monoclinic Ge1 S1 Se3 (space group P21, #4)
functional: r2SCAN+rVV10
formation energy: -0.16 eV/atom

orthorhombic La1 N6 Nb1 Ta2 (space group Pnma, #62)
functional: DFT-r2SCAN
formation energy: -1.35 eV/atom

monoclinic As1 Fe1 Se2 Ti1 (space group P21/m, #11)
functional: r2SCAN+rVV10
formation energy: -0.79 eV/atom

cubic Bi1 Nb1 Ta6 (space group Pm-3, #200)
functional: DFT-r2SCAN
formation energy: 0.08 eV/atom

monoclinic Cu5 In1 O4 (space group C2/c, #15)
functional: DFT-r2SCAN
formation energy: -0.76 eV/atom

monoclinic O6 V3 Zn1 (space group Pc, #7)
functional: r2SCAN+U
formation energy: -2.33 eV/atom

Ga5Si (space group Cmce), no spin
functional: DFT-r2SCAN
formation energy: 0.04 eV/atom

GaAlGeO5 (space group P-1), no spin
functional: r2SCAN+U
formation energy: -2.43 eV/atom